DFT results

* MnCa<sub>2</sub>O<sub>3</sub> [Immm]: rigid-ion Morse (force field) atomic volume 12.8 Å^3/atom
* Cu<sub>3</sub>Co<sub>2</sub>Ta<sub>3</sub> [P-62m]: MACE-MPA-0 (machine-learned potential) elastic stiffness coefficient c<sub>44</sub> 72.63 GPa, Hill-averaged Poisson ratio 0.333, polycrystalline P-wave velocity 4.490 km/s, speed of sound (shear waves, polycrystal) 2.248 km/s, elastic Debye temperature θ<sub>D</sub> 308.9 K